Q: What does PBE give for a (112̄0) slab of Sn₂GeSeTe₂ [No. 156] (8.7-Å-thick slab)?
A: The ionization potential is 4.72 eV.

Task: estimate the HSE06@PBE result for a two-dimensional crystal of BiSb₃S₆ (remark: doubtful).
Answer: ionization potential 6.01 eV

Task: estimate the r2SCAN result for the (100) surface of ZrGeO4 [C2/m] (16.9 Å film).
Answer: ionization potential 7.00 eV

Task: estimate the optB88-vdW result for a sheet of 2H-SnS2 [P-3m1] (4 layers).
Answer: ionization potential 6.71 eV
In the lab, SnS2 (P-3m1) shows an ionisation energy of 6.44 eV (single crystal, 300 K, slight surface contamination, possible band bending, XPS).